- vacuum-separated HfO₂ (101) slab containing 8 cation planes and constructed from the non-centrosymmetric orthorhombic structure (space group Pca2_1), polar along c, each face carrying 1 × 2 Cl in place of 1 O per 36 Å²: r2SCAN+rVV10 (remark: not checked against measurements; it may have no barrier to the lower form; only metastable) fraction of the bulk polar displacement present at the slab centre, along the bulk polar direction 48 %, abs. IP polar displacement, cations vs. anions, film center 0.137 angstrom, polar cation shift u⊥ w.r.t. anions (film center, toward the + face) 0.062 angstrom
- vacuum-separated Hf₀.₅Zr₀.₅O₂ (101) slab containing 8 cation planes and constructed from the non-centrosymmetric orthorhombic structure (space group Pca2_1), polar axis along c, alternating Hf and Zr planes, 1 HCl adsorbed per 37 Å² surface cell on each side: r2SCAN+rVV10 (remark: not checked against measurements; it may have no barrier to the lower form; only metastable) fraction of the bulk polar displacement present at the slab centre, along the bulk polar direction 53 %, abs. IP polar displacement, cations vs. anions, film center 0.160 angstrom, polar cation shift u⊥ w.r.t. anions (film center, toward the + face) 0.056 angstrom
- vacuum-separated ZrO₂ (001) slab containing 2 cation planes and constructed from the non-centrosymmetric orthorhombic structure (space group Pca2_1), polar axis along c, 2 H₂O adsorbed on each surface per 27 Å² cell: r2SCAN+rVV10 (remark: not checked against measurements; it may have no barrier to the lower form; only metastable) fraction of the bulk polar displacement present at the slab centre, along the bulk polar direction 28 %, abs. IP polar displacement, cations vs. anions, film center 0.057 angstrom, polar cation shift u⊥ w.r.t. anions (film center, toward the + face) 0.082 angstrom